Computed values

We ran a dielectric-dependent hybrid + SOC on the CaZr0.5Hf0.5O3/LaSc0.5In0.5O3 interface on a (001) LaSc0.5In0.5O3 substrate (remark: this method failed a lab check: barrier for electrons) and found that its E_c(second layer) - E_c(first layer) is 0.644 eV.
When Fm-3m Cu(111) on P63/mmc WSe2(0001) is calculated with r2SCAN+rVV10, the closest atomic contact across the interface is 2.58 Å and the interface dipole potential is 0.76 eV.
When Hf3Ge2 on β-Ga2O3(001) is calculated with r2SCAN with HSE06 band edges (remark: this method failed its lab check), the Schottky barrier height for electrons is 0.11 eV and the Schottky barrier height for holes is 4.08 eV.
When amorphous Ga0.8Ti0.2O1.6 on 4H-SiC is calculated with r2SCAN (remark: a learned potential made the glass), the ρ (insulator) is 4.641 g/cm3 and the ε_∞ of the gate dielectric is 3.670.
We ran r2SCAN on Pt in place of Ti at the interface of Ti3SiC2(0001) on 4H-SiC(0001) (0.76×10¹⁴ per cm²) (remark: an idealized interface; this method failed its lab check on Si and Ge) and found that its interface segregation energy with respect to a bulk-like site in Ti3SiC2 is 0.24 eV and its ΔΦ_Bn (doped − undoped) is -0.11 eV.
We ran r2SCAN with HSE06 band edges on TiN on top of 3C-SiC(110) (remark: this method failed its lab check) and found that its Schottky barrier height for electrons is 0.36 eV and its Schottky barrier height for holes is 1.86 eV.
When the 2D heterostructure HfS2/TiNBr is calculated with r2SCAN+rVV10 with HSE06 band edges, the E_c(top layer) - E_c(bottom layer) is 0.466 eV.
When the hydrogen interstitial at the interface between In0.25Ga0.75As and the GaAs(001) substrate (1.56×10¹⁴ per cm²) is calculated with HSE06, the interface segregation energy with respect to a bulk-like site in GaAs is -0.10 eV, the interface segregation energy with respect to a bulk-like site in In0.25Ga0.75As is 0.06 eV, the E(dopant in In0.25Ga0.75As) − E(dopant in GaAs) is -0.16 eV and the shift in band alignment of In0.25Ga0.75As with respect to GaAs is -0.03 eV.